With v2-sregTM, we obtain for AgGaS₂ (100) (Pmn2₁) (slab thickness = 7.8 Å) an EA of 4.10 eV.
With HSE06, we obtain for CsNaHgTe₂ (100) (I-4m2) (slab thickness = 4.8 Å) an EA of 2.66 eV.
Calculations on Pb₂Sn₂SeTe₃ (010) (C2/m) (slab thickness = 8.9 Å) with r2SCAN+rVV10 yield an EA of 3.79 eV.
With r2SCAN+D4, we obtain for Sr₅N₂Se₂ (100) (C2/m) (slab thickness = 11.5 Å) an EA of 2.14 eV.
With HSE06, we obtain for the (10-10) surface of SrZnO2 (P3121) (11.4 Å film) an EA of 1.87 eV.
With HLE17, we obtain for a (100) film of BaCuSF (about 8 Å thick, with Cl for the outermost F) an EA of 3.44 eV.
With PBEsol, we obtain for GdCuO₂ (11-20) (R-3m) (slab thickness = 5.4 Å) an EA of 2.17 eV.
With r2SCAN, we obtain for the (010) surface of B5PAs2Sb2 (Imm2) (6.9 Å film) an EA of 4.66 eV.
Calculations on CaCu₄P₂ (001) (P4₂/mnm) (slab thickness = 3.7 Å) with HSE06 (remark: doubtful: this k-mesh is coarse for a metal) yield an EA of 3.27 eV.
With r2SCAN+SOC, we obtain for In₂HfCl₂Br₄ (001) (C2/m) (slab thickness = 11.9 Å) an EA of 3.58 eV.
Calculations on a 2D sheet of Mn₂SnS₆ (C2/m) (2 ML) with r2SCAN+rVV10 yield an EA of 5.59 eV.
With PBEsol, we obtain for CoPTe (010) (Pca2₁) (slab thickness = 11.6 Å) an EA of 4.56 eV.
With HSE06, we obtain for ordered CdSe₀.₅Te₀.₅ (010) (Cm) (slab thickness = 6.7 Å) an EA of 3.61 eV.
With HSE03+SOC, we obtain for the (001) surface of orthorhombic CsO4I (Pnma) (21.6 Å film) an EA of 3.88 eV.
With HSE06, we obtain for the (110) surface of SrCaO2 (P4/mmm) (12.4 Å film) an EA of 0.82 eV.
With rev-vdW-DF2, we obtain for Pb₄SnSSe₄ (11-20) (R3m) (slab thickness = 8.5 Å) an EA of 3.70 eV.
Calculations on HfNH (110) (F-43m) (slab thickness = 8.7 Å) with sX-LDA yield an EA of 3.07 eV.
Calculations on α-cristobalite GeO₂ (100) (slab thickness = 7.5 Å) with r2SCAN+rVV10 yield an EA of 4.43 eV.
With LDA, we obtain for KBiSSe (11-20) (R3m) (slab thickness = 10.4 Å) an EA of 3.41 eV.
With r2SCAN, we obtain for Sr₃V₂O₈ (100) (C2) (slab thickness = 4.4 Å) an EA of 1.50 eV.
Calculations on a 2D sheet of Hf₃ZrSe₆Te₂ (Cm) (1-layer-thick film) with r2SCAN+D3(BJ) yield an EA of 4.91 eV.
Calculations on the Se_S defect in a sheet of ZrS₂ (5.56% Se-doped) with MS0 (remark: doubtful: the result may have an error that comes from the set-up or the analysis) yield an EA of 5.09 eV.
With optPBE-vdW, we obtain for KAuSe (010) (Cmcm) (slab thickness = 12.2 Å) an EA of 2.72 eV.
With r2SCAN, we obtain for the (100) surface of CaAl2Se4 (I422) (3.7 Å film) an EA of 2.82 eV.
Calculations on AlBP₂ (100) (Pmn2₁) (slab thickness = 15.5 Å) with HSE06 yield an EA of 3.63 eV.
Calculations on Al₂BAs₃ (010) (Imm2) (slab thickness = 22.8 Å) with PBEsol yield an EA of 4.12 eV.
Calculations on SrCaMgAsSb (100) (Cmc2₁) (slab thickness = 6.7 Å) with HLE16 yield an EA of 3.39 eV.
With LDA, we obtain for Bi₂InS₄Cl (010) (C2/m) (slab thickness = 5.8 Å) an EA of 4.45 eV.
With HSE06, we obtain for the (11-20) surface of BaCdOPo (P63mc) (8.9 Å film) an EA of 2.57 eV.
Calculations on a (010) film of Cu2SnS3 (about 11 Å thick (on the ordered crystal's own axes), with Se for the outermost S) with r2SCAN yield an EA of 4.46 eV.
Calculations on Bi₅Sb₇ (010) (Cm) (slab thickness = 13.2 Å) with BEEF-vdW (remark: doubtful: the cells may differ in a second way, such as a distortion that only some of them made, so their differences needn't come from the stated change) yield an EA of 4.44 eV.
Calculations on InAl₅As₆ (100) (C2) (slab thickness = 12.2 Å) with r2SCAN+D4 yield an EA of 4.18 eV.